## ordered HfSe0.5S1.5, 2D form
TPSS results
remark: doubtful: it includes the strain energy of another functional's geometry
energy of mixing from HfS2 and HfSe2 as such sheets: 0.436 meV/atom